compound, space group, case, functional, result
tetragonal NbAl3, "I4/mmm, no. 139", "Cl bound to the Nb vacancy, Cl at a site neighboring 8 Al", r2SCAN, "Cl vibrational energy ħω (lowest of three modes, frozen host lattice) 26 meV; energy quantum of the second-highest of the three localised chlorine vibrations with the host held fixed 26 meV; vibrational quantum hν of Cl in a rigid host (stiffest of three modes) 32 meV"
orthorhombic ZrSi2, "Cmcm, no. 63", "Cl bound to the Zr vacancy, 3 Zr and 7 Si around the Cl atom, Si of the host moved out of lattice position", r2SCAN, "Cl vibrational energy ħω (lowest of three modes, frozen host lattice) 22 meV; energy quantum of the second-highest of the three localised chlorine vibrations with the host held fixed 24 meV; vibrational quantum hν of Cl in a rigid host (stiffest of three modes) 25 meV"
trigonal Ni2Al3, "P-3m1, no. 164", "migration of the chlorine interstitial, Cl adjacent to 1 Ni and 4 Al at the highest saddle for diffusion parallel to the (001) plane", r2SCAN, lower local-mode energy ħω_⊥ of chlorine transverse to the path (frozen host) 24 meV; higher Cl vibrational frequency ħω normal to the jump path in a rigid host lattice 30 meV
hexagonal TiB2, "P6/mmm, no. 191", "Cl bound to the B vacancy, Cl coordinated by 3 B and 6 Ti", r2SCAN, "Cl vibrational energy ħω (lowest of three modes, frozen host lattice) 35 meV; energy quantum of the second-highest of the three localised chlorine vibrations with the host held fixed 38 meV; vibrational quantum hν of Cl in a rigid host (stiffest of three modes) 38 meV"